When MoNiB2 (Amm2) is calculated with r²SCAN, the energy above competing phases is 98 meV/atom and the states at Fermi level is 0.44 per eV per atom.
When Bi₂Li (P4/mmm) is calculated with r²SCAN+rVV10, the energy above competing phases is 34 meV/atom and the states at Fermi level is 0.36 per eV per atom.